Simulation summary

PbPtHfO4 (No. 107)
functional: HSE06@PBE
theoretical Eg (direct): 1.901 eV

ScGa2Y3N6 (No. 8)
functional: DFT (r2SCAN)
theoretical band gap Eg: 2.17 eV

SnPN3 (No. 38)
functional: DFT-LDA
formation enthalpy: -0.39 eV per atom

C15 MgZn2 (No. 227)
functional: DFT (PBE)
lowest optical phonon frequency at Γ (imaginary shown as negative): 70.11 cm^-1